{"compound": "Sr₂PdCu₃Sn₄", "space_group": "P4̄m2, no. 115", "method": "GGA-PBEsol", "density of states within about 0.4 eV of the Fermi energy [states/eV per atom]": 0.437}